DFT results

compound & symmetry & method & formation enthalpy [eV per atom] \\
\hline
Zn5Ag3Sr2 & P-4m2, tetragonal & r2SCAN meta-GGA & -0.2 \\